DFT results

r2SCAN+rVV10 predicts that La3NTeSe in P2_1/m has a Te 5s orbital occupancy per atom of 1.6, a DOS-weighted average of E − EF over occupied Te 5s states of -11.88 eV, a Te 5p orbital occupancy per atom of 4.5, a DOS-weighted average of E − EF over occupied Te 5p states of -3.59 eV, a Se 4p orbital occupancy per atom of 4.4 and a DOS-weighted average of E − EF over occupied Se 4p states of -4.29 eV.

r²SCAN gives Ti5Co6Pd in Cmmm an enthalpy of formation of -0.34 eV per atom.